Bi4 S7 Sr1 (No. 8) was studied in r2SCAN+rVV10 shifted to the HSE06 gap, where its refractive index extrapolated to infinite wavelength equals 3.14, its electronic contribution to the dielectric constant equals 9.84, its real refractive index (589 nm) equals 3.67, its optical birefringence (λ → ∞) equals 0.221, its birefringence (λ = 589 nm) equals 0.380 and its E_onset (direct absorption, α = 1/μm) equals 2.21 eV.

K3AgCo2Cl8 (P-3m1) was studied in r2SCAN+U+rVV10 shifted to the HSE06 gap, where its refractive index extrapolated to infinite wavelength equals 1.69, its electronic contribution to the dielectric constant equals 2.84, its real refractive index (589 nm) equals 1.72, its optical birefringence (λ → ∞) equals 0.036, its birefringence (λ = 589 nm) equals 0.037 and its reciprocal dispersive power equals 32.

Cu1 In1 Se3 Zr1 (No. 63) was studied in r2SCAN shifted to the HSE06 gap, where its refractive index extrapolated to infinite wavelength equals 3.58, its electronic contribution to the dielectric constant equals 12.8, its real refractive index (589 nm) equals 4.41, its optical birefringence (λ → ∞) equals 0.227, its birefringence (λ = 589 nm) equals 1.068 and its E_onset (direct absorption, α = 1/μm) equals 1.00 eV.

Ba5 P8 (No. 12) was studied in r2SCAN+rVV10 shifted to the HSE06 gap, where its refractive index extrapolated to infinite wavelength equals 2.91, its electronic contribution to the dielectric constant equals 8.49, its real refractive index (589 nm) equals 3.41, its optical birefringence (λ → ∞) equals 0.019, its birefringence (λ = 589 nm) equals 0.159 and its E_onset (direct absorption, α = 1/μm) equals 1.68 eV.

C11H12O4 (No. 9) was studied in r2SCAN+rVV10 shifted to the HSE06 gap, where its refractive index extrapolated to infinite wavelength equals 1.72, its electronic contribution to the dielectric constant equals 2.97, its real refractive index (589 nm) equals 1.76, its optical birefringence (λ → ∞) equals 0.260, its birefringence (λ = 589 nm) equals 0.295 and its reciprocal dispersive power equals 27.

Cd1 S1 (No. 186) was studied in r2SCAN+rVV10 shifted to the HSE06 gap, where its refractive index extrapolated to infinite wavelength equals 2.29, its electronic contribution to the dielectric constant equals 5.25, its real refractive index (589 nm) equals 2.51, its optical birefringence (λ → ∞) equals 0.002, its birefringence (λ = 589 nm) equals 0.003 and its E_onset (direct absorption, α = 1/μm) equals 2.19 eV. Experiment gives Cd1 S1 (greenockite, P63mc) a refractive index of 2.506 (at 589 nm, anisotropic crystal). Experiment gives Cd1 S1 (hexagonal, P63mc) a size of the birefringence of 0.023 (at 589 nm). Experiment gives Cd1 S1 (wurtzite, P63mc) an electronic permittivity of 5.32 (298 K).

As2 Cl1 O10 Pr5 (No. 12) was studied in r2SCAN shifted to the HSE06 gap, where its refractive index extrapolated to infinite wavelength equals 1.99, its electronic contribution to the dielectric constant equals 3.97, its real refractive index (589 nm) equals 2.03, its optical birefringence (λ → ∞) equals 0.075, its birefringence (λ = 589 nm) equals 0.080 and its reciprocal dispersive power equals 34.

K3 Ni2 O6 Pa1 (No. 12) was studied in r2SCAN+U shifted to the HSE06 gap, where its refractive index extrapolated to infinite wavelength equals 1.88, its electronic contribution to the dielectric constant equals 3.54, its real refractive index (589 nm) equals 1.91, its optical birefringence (λ → ∞) equals 0.076, its birefringence (λ = 589 nm) equals 0.084 and its reciprocal dispersive power equals 41.